Within PET-OMAD-S (machine-learned potential), BaPtAl₂ (No. 63) is found to have a lowest optical phonon frequency at Γ (imaginary shown as negative) of 55.08 cm⁻¹.
Within HISS, Sc₄Rh₂Ga (No. 166) is found to have an electronic DOS in a window of about ±0.2 eV centered on the Fermi energy of 0.368 states/eV per atom.